First-principles data

1. InSb2Se in P-1, (010) surface, 20.9 Å film: sX-LDA electron affinity 4.27 eV
2. gold gallium sulfide (AuGaS2) in R-3m: SevenNet-0 (machine-learned potential) formation energy -0.41 eV per atom
3. Sr2BiF2 in I4/mmm: PET-MAD-S 1.6 (machine-learned potential) bulk modulus 46 GPa
4. Ir6Zn3AlGa2 in Cmmm: DFT-r2SCAN density of states within about 0.4 eV of the Fermi level 0.245 states/eV per atom, shear modulus (Hill average) 112.4 GPa, Young's modulus (Hill average) 291.9 GPa, energy of mixing from Ir2ZnAl and Ir2ZnGa in the P4/mmm structure 0.538 meV/atom, Poisson's ratio (Hill average) 0.298, longitudinal speed of sound in a polycrystal 5.031 km/s